{"compound": "trigonal Cs2 I6 Li1 Rh1", "space_group": "P-3m1", "method": "r²SCAN+rVV10", "Li quadrupolar coupling constant C_Q (absolute value) [MHz]": 0.017, "highest-frequency Li NQR line [MHz]": 0.009, "main component V_zz of the EFG tensor at Rh [×10²¹ V/m²]": 0.27, "asymmetry parameter η of the Rh EFG tensor": 0.00, "main component V_zz of the EFG tensor at I [×10²¹ V/m²]": 56.1, "asymmetry parameter η of the I EFG tensor": 0.11}
{"compound": "hexagonal Ca1 Ir1 Sn1", "space_group": "P-62m", "method": "r2SCAN", "DOS(E_F) (with SOC) [per eV per atom]": 0.50}
{"compound": "monoclinic Am1 Ge1 K1 S4", "space_group": "P21", "method": "r²SCAN+rVV10", "effective mass of electrons at an angle of 17° to the normal of the ab plane [m_e]": 7.6, "electron effective mass m_e* along the b direction [m_e]": 12, "electron effective mass along a direction 17° from [100] [m_e]": 14}
{"compound": "monoclinic Bi1 Br1 Cs1 F3", "space_group": "C2/m", "method": "r2SCAN", "energy above the hull (EAH) [meV/atom]": 30, "E_coh [eV atom⁻¹]": 3.55, "density [g/cm3]": 5.41, "DFT+SOC formation energy [eV atom⁻¹]": -2.312}
{"compound": "rhombohedral Cu1 O6 Sb1 Sc2", "space_group": "R3", "method": "r2SCAN", "Sb quadrupolar coupling constant C_Q (absolute value) [MHz]": 32.6, "highest-frequency Sb NQR line [MHz]": 9.77}
{"compound": "cubic Ga1 Rh5 S8", "space_group": "F-43m", "method": "r2SCAN", "mean Bader atomic volume of gallium [Å^3]": 13.7, "mean Bader atomic volume of rhodium [Å^3]": 15.1, "mean Bader atomic volume of sulfur [Å^3]": 19.3}
{"compound": "La2MgVO6", "space_group": "R-3", "method": "r²SCAN+U", "dE_g/dP [meV/GPa]": -2.0, "computed band gap volume deformation potential [eV]": 0.34, "computed volume deformation potential of the minimum direct band gap [eV]": -0.01, "slope of ln(magnetic moment) vs. ln(volume)": 0.27, "K [GPa]": 168}
{"compound": "tetragonal B2 Fe5 Mn1 Nb2", "space_group": "P4/mbm", "method": "r2SCAN", "volume [Å3/atom]": 11.1}
{"compound": "orthorhombic Sn4 Sr3", "space_group": "Cmcm", "method": "r2SCAN", "formation energy per atom [eV atom⁻¹]": -0.66}
{"compound": "triclinic Cr5 O24 P6 Zn2", "space_group": "P-1", "method": "r²SCAN+U shifted to the HSE06 gap", "computed absorption onset relative to the band gap [eV]": 0.62, "direct absorption onset at α = 10 μm⁻¹ [eV]": 5.75, "α at 589 nm (direct transitions only) [per μm]": 0.00, "ideal PCE at 0.5 μm absorber thickness (direct transitions only) [%]": 4.7}
{"compound": "triclinic C18H13N3", "space_group": "P-1", "method": "r²SCAN + SOC", "r²SCAN bandgap including SOC [eV]": 2.01}
{"compound": "tetragonal Cr3 Fe1 Ir12", "space_group": "P4/mmm", "method": "r2SCAN", "magnetic moment [μ_B/atom]": 0.03}
{"compound": "triclinic Mn1 Na2 O7 P2", "space_group": "P-1", "method": "HSE06", "max abs(m) in Mn atomic spheres [μ_B]": 4.26}
{"compound": "tetragonal Ba1 Ge3 Pd1", "space_group": "I4mm", "method": "r2SCAN", "Re ε_r at 633 nm wavelength": 2.2, "imaginary permittivity ε″ at 633 nm": 15}
{"compound": "Cs3VBr7", "space_group": "P4/mbm", "method": "HSE06", "computed min. direct gap [eV]": 1.49}
{"compound": "rhombohedral Ba1 In1 Pt2", "space_group": "R-3m", "method": "r2SCAN", "remark": "metallic, and in good metals electrons carry most of the heat", "electron thermal conductivity k_e at 300 K (WF law) [W/(m·K)]": 41, "bulk modulus divided by modulus of rigidity": 2.42, "speed of longitudinal sound waves [km s⁻¹]": 3.11, "v_t [km s⁻¹]": 1.60, "mean sound velocity v_m [km s⁻¹]": 1.80, "θ_D [K]": 181, "minimum lattice thermal conductivity [W/(m·K)]": 0.40}
{"compound": "orthorhombic Mn1 O3 Zn1", "space_group": "Pnma", "method": "r²SCAN+U", "formation energy per atom [eV atom⁻¹]": -1.74}
{"compound": "monoclinic Cl6 Ir1 K1", "space_group": "C2/c", "method": "r²SCAN+rVV10", "electron DOS effective mass [m_e]": 11, "effective density of states in the conduction band at 300 K [cm^-3]": 8.7e+20, "ΔE to next CB (same spin) [eV]": 0.00, "m_h [m_e]": 4.7, "density of states effective mass of holes [m_e]": 5.6, "hole effective density of states (Nv) at 300 K [cm^-3]": 3.3e+20}
{"compound": "monoclinic O5 Pu1 Y1", "space_group": "C2/c", "method": "r²SCAN+U", "Pu spin moment magnitude (with SOC) [μ_B]": 0.99}
{"compound": "monoclinic Br8 Ce2 Pb1", "space_group": "C2/m", "method": "r²SCAN+rVV10", "volume [Å3/atom]": 32.3}
{"compound": "SrPd6Al12", "space_group": "R-3m", "method": "r2SCAN", "average interband dielectric loss factor ε″ over the 800–2500 nm band": 41}
{"compound": "rhombohedral Ce3 S8 Tl4", "space_group": "R-3m", "method": "r²SCAN+rVV10 shifted to the HSE06 gap", "computed absorption onset relative to the band gap [eV]": 0.09, "direct absorption onset at α = 10 μm⁻¹ [eV]": 1.99, "α at 589 nm (direct transitions only) [per μm]": 12, "ideal PCE at 0.5 μm absorber thickness (direct transitions only) [%]": 26.9}
{"compound": "triclinic Bi2 Br7 Tl1", "space_group": "P-1", "method": "r²SCAN+rVV10", "Bi–Br nearest-neighbor distance [Å]": 2.73, "Tl–Br nearest-neighbor distance [Å]": 3.37}
{"compound": "monoclinic Cs2 Mg1 Te6 U2", "space_group": "C2/m", "method": "r²SCAN+rVV10", "U magnetic moment [μ_B]": 2.22}